First-principles data

* 4H-SiC, ε_biax = -3% in the (0001) plane: TASK calculated smallest direct gap 4.029 eV [experiment: unstrained SiC (3C, F-43m): smallest direct gap 6.0 eV (298 K)]
* MgZnP2C2 (Pmm2): LDA volume 16.1 Å³ per atom
* Nb2O5 (Pmmn), ε_biax = -3% in the (010) plane: GGA-PBEsol lattice constant a 3.703 Å, lattice constant b 13.25 Å, lattice constant c 3.825 Å, density 4.705 g/cm³, mean distance to the nearest neighbour 1.869 Å, shortest distance from O to its first shell of neighbours 1.823 Å [experiment: unstrained Nb2O5 (phase not stated): density 4.47 g/cm³ (theoretical (fully dense))]
* Ga3InAl2N3Sb3 (P31m): GGA-PBEsol density of states within about 0.4 eV of the Fermi level 0.212 states/eV per atom
* CuFeP (P-62m): LDA (remark: doubtful: it includes the strain energy of another functional's geometry) energy of formation -0.08 eV per atom
* Sn2W (P6422): MACE-MPA-0 (machine-learned potential) shear modulus (Hill average) 45.66 GPa, Young's modulus (Hill average) 119.2 GPa, elastic constant C11 152.2 GPa, elastic constant C12 45.59 GPa, elastic constant C13 84.79 GPa, elastic constant C33 229.2 GPa
* Ge2BiSbSe5 (R3m): rev-vdW-DF2 density 6.116 g/cm³, mean distance to the nearest neighbour 2.771 Å, lattice constant a 4.015 Å, lattice constant c 50.81 Å, mean distance from the Se site to its first shell of neighbours 2.885 Å
* Ti3AlC2 (P63/mmc), +3% uniaxial strain along [11-20]: LDA density of states within about 0.4 eV of the Fermi level 0.331 states/eV per atom